Computed values

[r2SCAN+rVV10] silicon (100)-(2×1) surface with one OH group and one hydrogen atom per dimer and the groups lined up on one side of the row, gain peak (mostly the symmetric C-H stretch of CH3 bonded to Si) in the infrared difference spectrum (after less before, reacting groups only, field normal to the surface, 20 cm-1 line width) of the step O-H* + SiMe3(NMe2) → O-SiMe3* + HNMe2, in-plane cell area of 1.2 nm² (remark: the product may have lower forms): harmonic wavenumber = 3014 cm-1